With r2SCAN+rVV10, we obtain for a 2D form of ReTl$_2$Br$_6$ (space group C2/m, No. 12) (number of layers: 1) (remark: not the ground state) a mean nearest-neighbor separation of 2.683 Å, a geometric thickness (center to center of the outermost atoms) of 2.925 Å and an a-axis length of 7.257 Å. With DFT (r2SCAN), we obtain for a Sn atom occupying a Bi lattice site (site 1 of 2) in ordered Sc$_2$As$_{0.5}$Sb$_{0.5}$Bi (space group P2/m, No. 10) (1 of 8 replaced) a D(E) averaged from about 0.4 eV below to about 0.4 eV above E$_F$ of 0.235 states/eV per atom.